Simulation summary

compound, space group, method, remark, ΔE_mix vs. C2/m Ba₂CN₂Br₂ and C2/m Ba₂CN₂Cl₂ [meV per atom]
Ba₂CN₂BrCl, "Cm, monoclinic", rSCAN, doubtful: it includes the strain energy of another functional's geometry, 5.95